(101)-oriented alpha-cristobalite SiO$_{2}$ with a silanol number of 4.9 OH/nm2 (all single silanols), reaction O-GaEt2* + H2O2 → O-GaEt(OOH)* + C2H6 (co-reactant's ligand exchange; following O-H* + GaEt3 → O-GaEt2* + C2H6; the grafted Ga is bonded to one O and one OH of the surface), slab area 1.63 nm² per cell
functional: HSE06-D3(BJ)//r2SCAN+rVV10 with a ωB97M-V cluster correction
remark: not checked against measurements; includes a rearrangement of the surface
reactant adsorption energy (negative if bound): -0.77 eV

clean Ge(111)-2×2 with adatoms, reaction SnH4(g) → SnH3* + H* (dissociative adsorption; SnH3 goes to the Ge rest atom and H to the Ge adatom) at an adatom and the nearest rest atom (bare Ge and bare Ge), 1.66 nm² cell
functional: HSE06-D3(BJ)//r2SCAN+rVV10
remark: not checked against measurements
adsorption energy before reaction (negative if bound): -0.46 eV
reaction energy ΔE, separated reactants → product: -1.52 eV